gas-phase dissociation NClBr2⁻ → NClBr⁻ (as loosely held pieces) + Br
functional: ωB97M-V//ωB97X-D3(BJ)
remark: not checked against measurements
dissociation energy D_0: 1.22 eV

(101) surface of α-cristobalite SiO₂ with 4.9 Q³ silanols/nm², band of the O-H stretch of OH bonded to Hf (the highest in wavenumber of 3 such; one mode per cell) at the reacting site before the step Hf-O-H* + HfCl4 → Hf-O-HfCl3* + HCl (earlier: HfCl4 binds at O-H and loses Cl as HCl, then H2O replaces the grafted group's Cl with OH, releasing HCl (three times)), 1.6 nm² supercell
functional: r²SCAN+rVV10
remark: not checked against measurements
IR intensity per cell with the field normal to the surface: 100 km/mol

GaN, germanium on the nitrogen site, charge 0, spin 1/2, about C1 symmetry, nucleus: Ge with 4 Ga at 2.24 to 2.33 Å, part of the defect and with the most spin
functional: HSE06
remark: the isotropic part lacks core polarization
germanium-73 hyperfine tensor eigenvalue closest to zero: 38.4 MHz
⁷³Ge A-tensor principal component (second largest in magnitude): 38.5 MHz
largest-magnitude principal value of the ⁷³Ge hyperfine tensor: -43.6 MHz

ferroelectric orthorhombic HfO₂, hafnium monovacancy, μ_tot(q = -1) = 1 μB, μ_tot(q = -2) = 0 μB
functional: HISS
remark: this method missed its lab check
trap level Et − Ev (-1/-2): 2.42 eV
trap depth Ec − Et (-1/-2): 4.55 eV

In-Ga-Zn oxide (amorphous, 3:1:2 metal atomic ratio), O atom (neighbours Zn at 2.02 Å (which has 4 O), In at 2.15 Å (5 O), In at 2.17 Å (6 O), Zn at 2.23 Å (5 O); 3.23 Å from the defect) at an O vacancy holding one H (charge +1; as H on metal; the missing O was bonded to 2 In and 2 Zn; nearest metals Zn at 1.8 Å, In at 2.1 Å, In at 2.5 Å, Zn at 2.6 Å and In at 3.1 Å)
functional: r2SCAN
remark: not checked against measurements; a learned potential made the glass; without the cell's charged background, about 0.2 eV higher per unit of positive charge; with the core hole its sign may differ
initial-state O 1s core-level shift (CLS) from the mean O binding energy in the defect-free film: 0.01 eV
initial-state O 1s core-level binding energy shift relative to the same atom in the defect-free structure: -0.51 eV

OH/H-terminated Si(100)-(2×1) (one of each per dimer, all OH on the same side of the dimer row), C atom (bonded to H, O and 2 C) of intact adsorbed AlMe2(OiPr), adsorbed at an areal density of 0.85/nm²
functional: r²SCAN ΔSCF on r²SCAN+rVV10 geometries
remark: not checked against measurements
ΔBE(C 1s) vs. C bonded to H, O and 2 C in AlMe2(OiPr)(g): -1.45 eV
initial-state part of the C 1s shift (relative to C bonded to H, O and 2 C in gaseous AlMe2(OiPr)): -0.14 eV
final-state (screening) part of the C 1s shift (relative to C bonded to H, O and 2 C in gaseous AlMe2(OiPr)): -1.31 eV

amorphous Ga-Zn oxide (Ga:Zn = 1:2), Zn atom (bonded to 4 O; 3.72 Å from the defect) at an O vacancy (charge +2; the missing O was bonded to 4 Zn; nearest metals Zn at 2.2 Å, Zn at 2.6 Å, Zn at 3.0 Å, Ga at 3.1 Å and Zn at 3.2 Å)
functional: LAK on r²SCAN geometries
remark: such values missed their lab check; a learned potential made the glass
nuclear quadrupole coupling constant C_Q of ⁶⁷Zn: 15.3 MHz

dangling bond on a silicon atom with two Si and one O nearest neighbors, in the vicinity of the interface of the Si(001)/SiO₂/Hf₀.₅Zr₀.₅O₂ stack, distance from interface 1 0.6 Å, within Si, upper (001) face adjoining SiO₂
functional: r2SCAN
remark: one site in one model; the same calculation in HSE06 failed its lab check
effective correlation energy U for defect charge q = 0: 0.95 eV

amorphous InGaZnO4, Zn atom (bonded to 4 O at 1.87 to 2.04 Å), defect-free, quenched sample 7
functional: LAK on r²SCAN geometries
remark: such values missed their lab check; a learned potential made the glass
nuclear quadrupole coupling constant C_Q of ⁶⁷Zn: -24.3 MHz

the gas-phase ion-pair formation e⁻ + GaH2(OiPr) → GaH(OiPr)⁺ + H⁻ + e⁻
functional: B2GP-PLYP-D3(BJ)//ωB97X-D3(BJ)
remark: not checked against measurements
thermochemical onset at 0 K: 9.55 eV

β-Si₃N₄ (0001) with surface densities of 6.0 nm⁻² for NH₂ and 6.0 nm⁻² for NH, F atom (in F5H5HfN3W; bonded to W and Hf) of the adsorbed product of the step Hf-N-H* + WF6 → Hf-N-WF5* + HF (earlier: HfCl4 binds at N-H and loses Cl as HCl, then NH3 replaces the grafted group's Cl with NH2, releasing HCl (three times)), adsorbed at an areal density of 0.67/nm²
functional: PBEsol ΔSCF on r²SCAN+rVV10 geometries
remark: not checked against measurements; the product may have lower forms
F 1s XPS chemical shift referenced to the F atom bonded to W in the free WF₆ molecule: -4.47 eV

V_O defect in the interface region of a-SiO₂ on a-InGaZnO₄, interface model 2, layer: amorphous InGaZnO₄, distance from interface 1: 1.2 Å, bonded atoms: 1 In + 2 Zn
functional: TASK
remark: one site in one model; the glass itself may hold the carrier; the defect moves or rebonds away from this site; a nearby site is lower; not converged with the cell's size; a lower structure may be missing; the same calculation in HSE06 missed its lab check
+2/0 CTL referenced to the VBM of amorphous InGaZnO₄: 2.16 eV

isolated Li⁰–Pt⁰ atom pair, zero of energy at infinitely separated atoms, lowest electronic state obtained
functional: scalar-relativistic Hartree-Fock
remark: not checked against measurements
interaction potential at an internuclear distance of 0.125 Å: 9658.5 eV
interaction potential at an internuclear distance of 0.15 Å: 6858.0 eV
interaction potential at an internuclear distance of 0.2 Å: 3785.1 eV
interaction potential at an internuclear distance of 0.25 Å: 2312.6 eV
interaction potential at an internuclear distance of 0.3 Å: 1519.7 eV
interaction potential at an internuclear distance of 0.35 Å: 1041.3 eV

uncharged aqueous species [Cu(C₅H₈NO₂)(H₂O)], T-shaped, singlet, ligand bound by 1 amine N and 1 carboxyl O; ligand, in any protonation state: L-prolinate
functional: ωB97M-V/SMD//B3LYP-D4 with 12 explicit outer waters
total outer-water charge (IAO): -0.05 e

gas-phase ion-pair formation e⁻ + S(OH)(OEt) → S(OH)⁻ + OEt⁺ (rearranged) + e⁻
functional: CCSD(T)//ωB97X-D3(BJ)
remark: not checked against measurements
thermochemical onset at 0 K: 7.49 eV

the product complex of the gas-phase ligand exchange MoF6 + Al(CH3)2Cl → MoClF5 + Al(CH3)2F, singlet
functional: ωB97X-D3(BJ)
r(Al–F) for the bond made in the reaction: 1.83 angstrom
aluminum-fluorine bond order from Mayer analysis for the bond that the reaction forms: 0.53

InF₃ (011̄2) surface, reaction In(Me2amd)* + 2 F* → In vacancy + InF2(Me2amd)(g) (Me2amd = N,N'-dimethylacetamidinate) at a top In atom (originally bonded to 6 F), surface unit cell of 1.17 nm²
functional: rev-vdW-DF2//r²SCAN+rVV10
remark: not checked against measurements
E_des(etch product): 4.33 eV

non-crystalline MgSiO₃, reaction Si-O + H2O → Si-OH + H-O of one molecule with one Si-O bond, one bond selected for low product energy, r = 1.71 Å, CN(attacked Si) = 4 O, CN(leaving O) = 2 Si + 1 Mg, angles to the bond at the leaving atom 112° and 112°
functional: r²SCAN on r²SCAN+rVV10 geometries
remark: the same calculation in r2SCAN+rVV10 missed its lab check on reaction energies; a learned potential made the glass; other bonds change too; the search is unsure in glasses with a metal; counted from a lower form of the glass
net reaction energy E_rxn (reference: molecule in vacuum and empty glass matrix, negative values favorable): -0.75 eV

antipolar o-HfO₂ (Pbca) with Si substituted at 9.38% of the cation sites, zero stress, one Hf₂₉Si₃O₆₄ special quasirandom structure (SQS)
functional: PBEsol
remark: not checked against measurements; the polar phase is strongly distorted
ΔE vs. Pca2_1: 38.2 meV per formula unit

In-Ga-Zn oxide (amorphous, 5:1:6 metal atomic ratio), O atom (bonded to 1 In and 3 Zn; 2.62 Å from the defect) at an O vacancy holding two H (charge 0; as two H on metals; the missing O was bonded to 2 In and 1 Ga; nearest metals Ga at 1.8 Å, In at 2.1 Å, Zn at 3.0 Å, In at 3.2 Å and Zn at 3.4 Å)
functional: LAK on r²SCAN geometries
remark: such values missed their lab check; a learned potential made the glass; includes a lasting rearrangement of the glass
¹⁷O quadrupole coupling constant (C_Q): -3.09 MHz

clean Ru(0001) surface, O atom (in O3Ru; bonded to Ru, and to 2 Ru of the surface) of the adsorbed product of the step RuO4 → RuO3* + O*, adsorbed at an areal density of 0.99/nm²
functional: r²SCAN ΔSCF on r²SCAN+rVV10 geometries
remark: its lab check passed, but had no case like this; the product may have lower forms
EB(O 1s) (EF = 0, calibrated to one experimental line): 529.85 eV

Cu(111) with adsorbed BCl
functional: rev-vdW-DF2
shortest B-Cu distance (adsorbate B, surface Cu): 2.03 angstrom
adsorbate B–Cl bond length: 1.72 angstrom

LaPdCd (space group P6̄2m), r2SCAN-relaxed structure
functional: r²SCAN+SOC
ballistic-limit conductance per cross-sectional area, current crossing the (0001) plane: 0.511 ×10¹⁵ S/m²
ballistic-limit conductance per cross-sectional area, current crossing the (101̄0) plane: 0.332 ×10¹⁵ S/m²
ballistic-limit conductance per cross-sectional area, current crossing the (112̄0) plane: 0.332 ×10¹⁵ S/m²
ballistic-limit conductance per cross-sectional area, current crossing the (101̄1) plane: 0.491 ×10¹⁵ S/m²

In-Ga-Zn oxide (amorphous, 10:1:1 metal atomic ratio), O atom (bonded to 3 In; 3.52 Å from the defect) at an O vacancy (charge 0; the missing O was bonded to 3 In; nearest metals In at 1.9 Å, In at 2.0 Å, In at 2.3 Å, In at 3.5 Å and In at 3.8 Å)
functional: r2SCAN
remark: such values missed their lab check; a learned potential made the glass; it may ionize in a larger cell
¹⁷O quadrupole coupling constant (C_Q): 5.24 MHz
asymmetry parameter η of the electric field gradient tensor: 0.42